Simulation summary

orthorhombic LaScO3 (Pnma), electrons / r2SCAN+SOC / maximum S²σ/τ at room temperature: 5.2 ×10¹⁰ W/(m K² s) / maximum S²σ/τ at 600 K: 18 ×10¹⁰ W/(m K² s) / maximum S²σ/τ at 900 K: 28 ×10¹⁰ W/(m K² s)
ordered Hg0.5Zn0.5Te (#31), electron transport / r2SCAN+SOC (remark: The undoped crystal's own electrons and holes change the coefficient by 10 μV/K or more up to 10¹⁸ per cm³ at 900 K, and the second set's often at heavier doping and lower temperature too. Those values hang on the gap, and on giving electrons and holes the same relaxation time. r2SCAN usually makes a gap too narrow. HSE06 gives these bands a gap of 0.72 eV) / maximum S²σ/τ at room temperature: 0.80 ×10¹⁰ W/(m K² s) / maximum S²σ/τ at 600 K: 2.3 ×10¹⁰ W/(m K² s) / maximum S²σ/τ at 900 K: 6.3 ×10¹⁰ W/(m K² s)
KSrNb2O6F (Immm), holes / HSE06+SOC / maximum S²σ/τ at room temperature: 9.0 ×10¹⁰ W/(m K² s) / maximum S²σ/τ at 600 K: 20 ×10¹⁰ W/(m K² s) / maximum S²σ/τ at 900 K: 32 ×10¹⁰ W/(m K² s)
VSbO5 (#15), electron transport / HSE06+SOC / maximum S²σ/τ at room temperature: 4.8 ×10¹⁰ W/(m K² s) / maximum S²σ/τ at 600 K: 13 ×10¹⁰ W/(m K² s) / maximum S²σ/τ at 900 K: 22 ×10¹⁰ W/(m K² s)
YF3 (#63), valence-band holes / r2SCAN+SOC / maximum S²σ/τ at room temperature: 22 ×10¹⁰ W/(m K² s) / maximum S²σ/τ at 600 K: 26 ×10¹⁰ W/(m K² s) / maximum S²σ/τ at 900 K: 26 ×10¹⁰ W/(m K² s)
AgCdGaTe3 (#8), electron transport / HSE06+SOC / maximum S²σ/τ at room temperature: 5.8 ×10¹⁰ W/(m K² s) / maximum S²σ/τ at 600 K: 19 ×10¹⁰ W/(m K² s) / maximum S²σ/τ at 900 K: 32 ×10¹⁰ W/(m K² s)
KHC3O2 (#14), valence-band holes / r2SCAN+SOC (remark: The holes are so heavy that they may hop rather than move in bands, which the calculation assumes) / maximum S²σ/τ at room temperature: 4.2 ×10¹⁰ W/(m K² s) / maximum S²σ/τ at 600 K: 3.1 ×10¹⁰ W/(m K² s) / maximum S²σ/τ at 900 K: 2.3 ×10¹⁰ W/(m K² s)
cubic double perovskite Sr2AlNbO6, electron transport / HSE06+SOC / maximum S²σ/τ at room temperature: 21 ×10¹⁰ W/(m K² s) / maximum S²σ/τ at 600 K: 56 ×10¹⁰ W/(m K² s) / maximum S²σ/τ at 900 K: 82 ×10¹⁰ W/(m K² s)
BaGe4O9 (#150), electron transport / r2SCAN+SOC / maximum S²σ/τ at room temperature: 2.6 ×10¹⁰ W/(m K² s) / maximum S²σ/τ at 600 K: 7.0 ×10¹⁰ W/(m K² s) / maximum S²σ/τ at 900 K: 13 ×10¹⁰ W/(m K² s)
Bi10O12(SeO4)3 (#5), electron transport / r2SCAN+SOC / maximum S²σ/τ at room temperature: 5.2 ×10¹⁰ W/(m K² s) / maximum S²σ/τ at 600 K: 9.4 ×10¹⁰ W/(m K² s) / maximum S²σ/τ at 900 K: 12 ×10¹⁰ W/(m K² s)
C16H16CdO10S (C2), electrons / HSE06+SOC (remark: The electrons are so heavy that they may hop rather than move in bands, which the calculation assumes) / maximum S²σ/τ at room temperature: 3.5 ×10¹⁰ W/(m K² s) / maximum S²σ/τ at 600 K: 2.6 ×10¹⁰ W/(m K² s) / maximum S²σ/τ at 900 K: 2.1 ×10¹⁰ W/(m K² s)
In2HfS3 (#11), valence-band holes / r2SCAN+SOC (remark: The undoped crystal's own electrons and holes change the coefficient by 10 μV/K or more up to 10¹⁹ per cm³ at 300 K, up to 10²⁰ at 600 K and up to 10²⁰ at 900 K, and the second set's often at heavier doping and lower temperature too. Those values, of which some even have their sign reversed, hang on the gap, and on giving electrons and holes the same relaxation time. r2SCAN usually makes a gap too narrow. HSE06 gives these bands a gap of 0.11 eV) / peak thermoelectric power factor per relaxation time at 600 K for a thermopower magnitude of 100 μV/K or more: 10 ×10¹⁰ W/(m K² s)
CsNa3P4O12·4H2O (Imm2), holes / r2SCAN+SOC (remark: The holes are so heavy that they may hop rather than move in bands, which the calculation assumes) / maximum S²σ/τ at room temperature: 3.4 ×10¹⁰ W/(m K² s) / maximum S²σ/τ at 600 K: 3.1 ×10¹⁰ W/(m K² s) / maximum S²σ/τ at 900 K: 3.1 ×10¹⁰ W/(m K² s)
WO3 (#63), electron transport / HSE06+SOC / peak thermoelectric power factor per relaxation time at room temperature for a thermopower magnitude of 100 μV/K or more: 17 ×10¹⁰ W/(m K² s)
Al2TeS2 (#109), electron transport / r2SCAN+SOC / maximum S²σ/τ at room temperature: 20 ×10¹⁰ W/(m K² s) / maximum S²σ/τ at 600 K: 42 ×10¹⁰ W/(m K² s) / maximum S²σ/τ at 900 K: 54 ×10¹⁰ W/(m K² s)
CuCd2GaTe4 (#121), electron transport / HSE06+SOC / peak thermoelectric power factor per relaxation time at room temperature for a thermopower magnitude of 100 μV/K or more: 1.2 ×10¹⁰ W/(m K² s) / peak thermoelectric power factor per relaxation time at 600 K for a thermopower magnitude of 100 μV/K or more: 11 ×10¹⁰ W/(m K² s) / peak thermoelectric power factor per relaxation time at 900 K for a thermopower magnitude of 100 μV/K or more: 24 ×10¹⁰ W/(m K² s)
BaLaAuTe2Se (#63), valence-band holes / HSE06+SOC / maximum S²σ/τ at room temperature: 4.0 ×10¹⁰ W/(m K² s) / maximum S²σ/τ at 600 K: 12 ×10¹⁰ W/(m K² s) / maximum S²σ/τ at 900 K: 22 ×10¹⁰ W/(m K² s)
SnNS (#14), electron transport / r2SCAN+SOC / peak thermoelectric power factor per relaxation time at room temperature for a thermopower magnitude of 100 μV/K or more: 16 ×10¹⁰ W/(m K² s)
Ag2HgSiO4 (#42), electron transport / HSE06+SOC / maximum S²σ/τ at room temperature: 2.6 ×10¹⁰ W/(m K² s) / maximum S²σ/τ at 600 K: 7.2 ×10¹⁰ W/(m K² s) / maximum S²σ/τ at 900 K: 13 ×10¹⁰ W/(m K² s)
ZnSnAs2 (#160), valence-band holes / HSE06+SOC / maximum S²σ/τ at room temperature: 5.4 ×10¹⁰ W/(m K² s) / maximum S²σ/τ at 600 K: 16 ×10¹⁰ W/(m K² s) / maximum S²σ/τ at 900 K: 30 ×10¹⁰ W/(m K² s)
Y3NbO7 (P-1), electrons / HSE06+SOC / maximum S²σ/τ at room temperature: 9.9 ×10¹⁰ W/(m K² s) / maximum S²σ/τ at 600 K: 21 ×10¹⁰ W/(m K² s) / maximum S²σ/τ at 900 K: 32 ×10¹⁰ W/(m K² s)
NaBaSbS3 (#14), valence-band holes / r2SCAN+SOC / maximum S²σ/τ at room temperature: 4.6 ×10¹⁰ W/(m K² s) / maximum S²σ/τ at 600 K: 9.1 ×10¹⁰ W/(m K² s) / maximum S²σ/τ at 900 K: 11 ×10¹⁰ W/(m K² s)
Sr4RhTaO8 (#65), electron transport / HSE06+SOC / maximum S²σ/τ at room temperature: 9.0 ×10¹⁰ W/(m K² s) / maximum S²σ/τ at 600 K: 17 ×10¹⁰ W/(m K² s) / maximum S²σ/τ at 900 K: 25 ×10¹⁰ W/(m K² s)
C10H26IKN2O6 (#2), electron transport / r2SCAN+SOC / maximum S²σ/τ at room temperature: 8.4 ×10¹⁰ W/(m K² s) / maximum S²σ/τ at 600 K: 12 ×10¹⁰ W/(m K² s) / maximum S²σ/τ at 900 K: 12 ×10¹⁰ W/(m K² s)
BaSrTi2O6 (#123), valence-band holes / r2SCAN+SOC / maximum S²σ/τ at room temperature: 33 ×10¹⁰ W/(m K² s) / maximum S²σ/τ at 600 K: 66 ×10¹⁰ W/(m K² s) / maximum S²σ/τ at 900 K: 89 ×10¹⁰ W/(m K² s)
CaCu2P2 (#139), electron transport / r2SCAN+SOC (remark: The undoped crystal's own electrons and holes change the coefficient by 10 μV/K or more up to 10²¹ per cm³ at 300 K, up to 10²¹ at 600 K and up to 10²¹ at 900 K, and the second set's often at heavier doping and lower temperature too. Those values hang on the overlap, and on giving electrons and holes the same relaxation time. r2SCAN can close a real gap) / maximum S²σ/τ at room temperature: 5.1 ×10¹⁰ W/(m K² s) / maximum S²σ/τ at 600 K: 18 ×10¹⁰ W/(m K² s) / maximum S²σ/τ at 900 K: 29 ×10¹⁰ W/(m K² s)
Ba2NCl (#166), valence-band holes / HSE06+SOC / maximum S²σ/τ at room temperature: 19 ×10¹⁰ W/(m K² s) / maximum S²σ/τ at 600 K: 30 ×10¹⁰ W/(m K² s) / maximum S²σ/τ at 900 K: 35 ×10¹⁰ W/(m K² s)
Sr2InTaO6 (#12), electron transport / HSE06+SOC / peak thermoelectric power factor per relaxation time at room temperature for a thermopower magnitude of 100 μV/K or more: 3.1 ×10¹⁰ W/(m K² s) / peak thermoelectric power factor per relaxation time at 600 K for a thermopower magnitude of 100 μV/K or more: 10 ×10¹⁰ W/(m K² s)
MgZnTe2 (P-4m2), holes / r2SCAN+SOC / maximum S²σ/τ at room temperature: 6.9 ×10¹⁰ W/(m K² s) / maximum S²σ/τ at 600 K: 20 ×10¹⁰ W/(m K² s) / maximum S²σ/τ at 900 K: 38 ×10¹⁰ W/(m K² s)
LaGaTeO6 (P-31c), holes / HSE06+SOC / maximum S²σ/τ at room temperature: 18 ×10¹⁰ W/(m K² s) / maximum S²σ/τ at 600 K: 22 ×10¹⁰ W/(m K² s) / maximum S²σ/τ at 900 K: 21 ×10¹⁰ W/(m K² s)
Li2B10H10 (#181), electron transport / HSE06+SOC / maximum S²σ/τ at room temperature: 5.5 ×10¹⁰ W/(m K² s) / maximum S²σ/τ at 600 K: 5.8 ×10¹⁰ W/(m K² s) / maximum S²σ/τ at 900 K: 5.5 ×10¹⁰ W/(m K² s)
antiperovskite Dy3AlC, valence-band holes / r2SCAN+SOC (remark: The undoped crystal's own electrons and holes change the coefficient by 10 μV/K or more up to 10²⁰ per cm³ at 300 K, up to 10²¹ at 600 K and up to 10²¹ at 900 K, and the second set's often at heavier doping and lower temperature too. Those values, of which some even have their sign reversed, hang on the overlap, and on giving electrons and holes the same relaxation time. r2SCAN can close a real gap. In the DFT code and without spin-orbit coupling, HSE06 gives these bands no gap) / maximum S²σ/τ at room temperature: 9.5 ×10¹⁰ W/(m K² s) / maximum S²σ/τ at 600 K: 26 ×10¹⁰ W/(m K² s) / maximum S²σ/τ at 900 K: 26 ×10¹⁰ W/(m K² s)